First-principles data

B<sub>8</sub>N<sub>7</sub>P [Pm], under uniaxial strain of +1.6% in the [010] direction by DFT (PBE) -> calculated bandgap 0.73 eV
MgAl<sub>2</sub>S<sub>2</sub>Se<sub>2</sub> [R-3m], (0001) biaxial strain, ε = -2.4% by HSE06 hybrid DFT -> calculated lowest direct band-gap energy E<sub>dir</sub> 3.654 eV
SnSi<sub>5</sub>Ge<sub>6</sub> [C2], (010) biaxial strain, ε = +1% by DFT (PBEsol) (remark: without LO-TO splitting) -> highest Γ-point phonon frequency 396 cm⁻¹
ZrPbS [P4/nmm], (001) biaxial strain, ε = -4.5% by DFT (PBEsol) -> strain component in the direction normal to (001) 2.122 %
TaGa3 [I4/mmm], +1% biaxial strain in the (001) plane by DFT (PBEsol) -> density of states within about 0.2 eV of the Fermi energy 0.208 states/eV per atom, E<sub>strained</sub> − E<sub>unstrained</sub> 3.195 meV/atom, average in-plane stress (tensile positive) 3.188 GPa
LuZrNbAl [Pmm2] by PET-MAD-S 1.6 (machine-learned potential) -> formation energy -0.10 eV atom⁻¹
KMnCu<sub>2</sub>F<sub>7</sub> [C2/m] by PBE+U -> V/N 14.8 Å3/atom
NdAuPb [P6<sub>3</sub>mc], fixed NdAuSn cell by DFT (PBEsol) -> magnetic moment 1.09 μB per atom